First-principles data

Task: estimate the r2SCAN result for SnIrY in P-62m.
Answer: average interband ε₂ between 800 and 2500 nm 21

Task: estimate the r2SCAN result for TaMn2B4 in Immm.
Answer: imaginary part of the dielectric constant due to interband transitions at 0.5 eV 39, imaginary part of the dielectric constant due to interband transitions at 0.75 eV 35, imaginary part of the dielectric constant due to interband transitions at 1 eV 34, imaginary part of the dielectric constant due to interband transitions at 1.25 eV 32, imaginary part of the dielectric constant due to interband transitions at 1.5 eV 29 and imaginary part of the dielectric constant due to interband transitions at 2 eV 24